Calculated properties

r²SCAN predicts that LuZrMnB6 [P6mm] has a mass per unit volume of 7.35 g/cm^3, an energy relative to the most stable decomposition products of 105 meV/atom, a cohesive energy of 6.31 eV per atom and a total density of states (TDOS) at EF of 0.19 per eV per atom.